* (100) SnLaO surface (P4/nmm), 10.1 Å slab: LDA (remark: doubtful) density of states within about 0.2 eV of the Fermi level 0.249 states/eV per atom
* (001) TlBeBr3 surface (C2/m), 16.3 Å slab: GGA-PBEsol calculated smallest direct gap 3.594 eV
* (100) CoRuSc6 surface (I4/mmm), 6.7 Å slab: r²SCAN density of states within about 0.2 eV of the Fermi level 0.945 states/eV per atom, spin polarisation near the Fermi level 12.01 %, largest spin moment on one atom 1.356 μB
* Rb3RhCl5F (Cm): GGA-PBEsol energy of formation -1.6 eV per atom
* Ga2AlBP4 (P3m1), S substituting for P (next to 1 Al and 3 Ga), 1 in 16: r²SCAN calculated widest gap near the Fermi level 1.072 eV, calculated gap between filled and empty levels 0.000 eV
* ordered Mg0.75Zn0.25Au (P4/mmm): PET-OMAD-S (machine-learned potential) energy of formation -0.5 eV per atom
* AlCu2Ti (Fm-3m), Ta replacing Ti, 1/8 substitution: r²SCAN lattice constant a 5.989 Å, mean distance from the doped site to its 8 nearest neighbours 2.622 Å, change in volume per atom 0.449 %
* Ga6Se5S, isolated sheet: LDA (remark: doubtful) ionization potential 6.1 eV
* 1T-platinum(IV) sulfide (P-3m1): TASK calculated band gap 0.9 eV [lab value: band gap 0.95 eV]
* Al12W (Im-3), vanadium replacing W, 1/4 substitution: GGA-PBEsol (remark: doubtful) density of states within about 0.4 eV of the Fermi level 0.379 states/eV per atom
* ordered Cd0.375Zn0.625Te (Pmm2), neutral Te monovacancy (site 5 of 6), periodic cell with 32 atoms: r²SCAN mean outward shift of the defect site's first shell of neighbours -0.244 Å, largest shift of a host atom 0.869 Å
* (100) PbFCl-type BaFI surface, 6.9 Å slab: SevenNet-0 (machine-learned potential) surface energy 0.3 J/m²
* (100) Zr3MgN4 surface (I4/mmm), 11.3 Å slab: vdW-DF-cx work function 2.1 eV
* InYI6 (C2), isolated sheet, 3-layer: optB86b-vdW calculated band gap 1.7 eV
* B2 cobalt aluminide, Au replacing Al, 1/16 substitution: r²SCAN substitution energy 2.7 eV
* Cu3La2Ge (Fmmm), neutral Cu monovacancy (site 2 of 2), 36-atom host supercell, chemical potentials taken from the elemental phases: PET-OMat-S (machine-learned potential) defect formation energy 0.8 eV
* InBi2SbTe6, (010)-cut slab, thickness: approx. 10 Å, indexing: ordered cell: GGA-PBEsol density of states within about 0.2 eV of the Fermi level 0.588 states/eV per atom
* Al3NiPt2TiHf2 (Amm2): PET-OMat-S (machine-learned potential) elastic Debye temperature 331.3 K
* PbLi2GeS2Se2 (P2): r²SCAN energy of formation -0.9 eV per atom
* (11-20) Al5Ni2Co2Ru surface (Cm), 6.1 Å slab: GGA-PBEsol surface energy 2.1 J/m²
* Pd8Te7Cl (Pmm2), intermediate pair: MS0 (remark: doubtful: it includes the strain energy of another functional's geometry) interaction energy of the pair (negative for attraction) 0.257 eV
* Nb13Ti3 (Amm2), Hf replacing Ti (next to 12 Nb and 2 Ti), 1/6 substitution: r²SCAN+SOC density of states within about 0.4 eV of the Fermi level 1.397 states/eV per atom
* (100) HgCd5Te6 surface (C2), 20.7 Å slab: r²SCAN electron affinity 4.2 eV
* Ba2SrNBi (P4/mmm): HSEsol (remark: doubtful) calculated widest gap near the Fermi level 0.217 eV